DFT results

We ran HSE06 on BiFeTe (space group P2_1/c) and found that its mean distance d_avg of the 3 nearest atoms from the Bi site is 2.698 angstrom.
We ran PBEsol on BiInS (space group P2_1/m) and found that its mean distance d_avg of the 3 nearest atoms from the Bi site is 3.066 angstrom.